Task: estimate the vdW-DF2 result for SiH3(NMe2) adsorbed on bare W(110) (coverage 0.88 per nm², intact).
Answer: shortest bond from adsorbate Si to surface W 2.62 Å